DFT results

Calculations on LaCuAu4In2 in R-3m with r2SCAN yield a formation energy of -0.45 eV/atom. With r2SCAN, we obtain for orthorhombic La6Au2Zn in #71 a formation energy of -0.44 eV/atom. With r2SCAN, we obtain for PtAg3 in Pm-3m a formation energy of -0.02 eV/atom. Calculations on tetragonal AuIn5Se8 in #111 with r²SCAN+rVV10 yield a formation energy of -0.58 eV/atom. With r2SCAN, we obtain for tetragonal MoPd4Pt5 in #123 a formation energy of -0.13 eV/atom. Calculations on Cs2CuAs in Cmcm with r²SCAN+rVV10 yield a formation energy of -0.45 eV/atom. Calculations on NaHg2InS4 in I-42m with r²SCAN+rVV10 yield a formation energy of -0.61 eV/atom. Calculations on trigonal Sr3AlV2O9 in #164 with r²SCAN+U yield a formation energy of -3.05 eV/atom. Calculations on monoclinic Mg2In5Bi5 in #12 with r²SCAN+rVV10 yield a formation energy of -0.04 eV/atom. With r²SCAN+rVV10, we obtain for orthorhombic Y4SnSe2 in #63 a formation energy of -1.47 eV/atom. With r2SCAN, we obtain for monoclinic Ba2Ag2CuMgF14 in #15 a formation energy of -2.58 eV/atom. With r2SCAN, we obtain for Ti2PdGe2 in P4/mbm a formation energy of -0.63 eV/atom. Calculations on triclinic NiRhSe6 in #2 with r2SCAN yield a formation energy of -0.25 eV/atom. Calculations on IrInH6 in C2 with r²SCAN+rVV10 yield a formation energy of -0.09 eV/atom. Calculations on ScAlCr2S6 in R3 with r2SCAN yield a formation energy of -1.33 eV/atom. With r2SCAN, we obtain for tetragonal Y5Ni2Bi in #140 a formation energy of -0.48 eV/atom.